formula	space group	system	functional	remark	result
loss of one Cl atom from adsorbed SiCl$_{3}$I to the surface, forming SiCl$_{2}$I* and Cl*, on Si-terminated TiSi$_{2}$ (C54) (111)	-	-	rev-vdW-DF2	this method missed its lab check	E$_{a}$ from the adsorbed reactant 0.49 eV; apparent activation barrier, referenced to the gas-phase reactant 0.03 eV
Ti(HBr)(NH2)Br3 adsorbed on N/Ti-terminated TiN(100)	-	-	rev-vdW-DF2	this method missed its lab check; a bond is so stretched that an adsorbate may be little more than its pieces; some starts fell apart, so it may be short-lived	energy of formation from Ti(s), HBr(g), NH$_{3}$(g) and H$_{2}$(g) -8.24 eV
α-quartz SiO2	P3221	interstitial Si, charge +2, C1 symmetry, local vibrational mode: the highest of 3 found about its light atoms, mostly of atoms other than the defect's Si, in a phonon gap	r²SCAN	further local modes may be missing	fraction of the mode's kinetic energy on one O atom 1.61 Å from the defect Si atom 0.33; fraction of the mode's kinetic energy on a nearby O atom 0.20; fraction of the mode's kinetic energy on one O atom 2.00 Å from the defect Si atom 0.10; fractional contribution of the defect's silicon atom to the kinetic energy of the mode 0.06; fraction of the mode's kinetic energy on a nearby Si atom 0.04
MoSi$_{2}$ (C11b), (103)[010] symmetric tilt GB, S on Mo site	-	areal solute density 1/0.99 nm⁻²	PBEsol	not checked against measurements	Rice-Wang embrittlement energy per solute atom, signed negative for embrittlers and positive for cohesion enhancers, solute not redistributed after cleavage -4.72 eV
the rock-salt TaC(001) / fcc Cu(111) junction	-	listed from the bottom up, matched at 5:9 surface cells, strained by up to 1%, each crystal's close-packed rows turned from the last one's by 16°	r²SCAN	an idealized interface	interlayer spacing (between the lower TaC and the upper Cu) 2.34 Å; shortest C–Cu distance across the interface between the lower TaC and upper Cu slabs 2.04 angstrom; shortest Ta–Cu distance across the interface between the lower TaC and upper Cu slabs 2.66 angstrom
ferroelectric orthorhombic HfO$_{2}$	-	interstitial hydrogen atom complexed with an interstitial hydrogen atom, charge +1, spin 1/2, about C1 symmetry, nucleus: Hf with 7 O at 2.05 to 2.22 Å, 4.63 Å from the atom with the most spin	HSE06	hardly checked against measurements for such a metal; this charge is never the stable one; the electron may be partly the host's own; the orbital term is left out, and may be large; the isotropic part lacks core polarization	¹⁷⁷Hf Fermi contact hyperfine interaction 34.9 MHz; b(¹⁷⁷Hf) in A∥ = a + 2b 0.94 MHz
N dangling bond (backed by three Ga) near the interface of Si$_{3}$N$_{4}$ on GaN(1-100)	-	1.0 Å into the GaN from interface 2, total charge 0, reaction: N• + H2 → N-H + H	HISS	one path at one site in one model; the start was held apart, and is no minimum; not checked against measurements	energy change from the isolated neutral dangling bond and gaseous H$_{2}$ to the initial state 1.06 eV
SiF4 adsorbed on bare Cu2O(111)	-	coverage 0.81 per nm², intact	rev-vdW-DF2//r2SCAN+rVV10	not checked against measurements; distant slab atoms move, so it may depend on the cell's size; the surface is metastable, as it has a lower form	adsorption energy, negative when adsorption is favourable -0.61 eV